| Formula | Symmetry | System | Method | Remark | Electron affinity χ [eV] |
|---|---|---|---|---|---|
| YSc2N3 | - | (110) film, about 9 Å thick ({100} on the underlying cubic axes), with In for the outermost Y | r2SCAN0 | - | 2.64 |
| tetragonal Pb2SSe(100) | P4/nmm, #129 | 4.3 Å film | WC | - | 3.10 |
| ScInO3 | R3c | (11-20) surface, 10.8 Å film | r2SCAN | - | 4.26 |
| ε-diindium trisulfide(0001) | - | 11.7 Å film | LDA | - | 6.18 |
| orthorhombic germanium(001) | Cmcm, #63 | 6.6 Å film, hydrogen-capped | PBEsol | doubtful: the k-points may have missed a band edge, or a crossing of bands | 3.72 |
| monoclinic SSeZr | C2/m, #12 | freestanding sheet, 1 layer | LDA | - | 5.44 |
| Ga4TeSe3 | P2/m | sheet, 2 layers | r2SCAN+D3(BJ) | - | 3.96 |
| zinc-blende GeSi(110) | - | 15.9 Å film, hydrogen-capped | HSE06@PBE | - | 3.30 |